Compound	Space group	System	Functional	Volume per atom [Å³ per atom]
scheelite SrWO4	I41/a	-0.8% uniaxial strain along [110]	r2SCAN	14.6
Y2GeC	R-3m	-	HSE06	20.7
Cs3RbTl2In2Te4	Pm	-	r2SCAN	44.8
Sn2Pb9Si	P3m1	-	HISS	37.7
ordered HgS0.75Te0.25	Pmn21	-	PET-MAD-S 1.6 (machine-learned potential)	28.2
GaAl3P2As2	Amm2	-	PBEsol	21.6
HfTaV2Ge2	P4mm	-	MACE-MPA-0 (machine-learned potential)	15.8
Zr2Ti3VO2	Imm2	-3.6% uniaxial strain along [010]	HSE06	13.9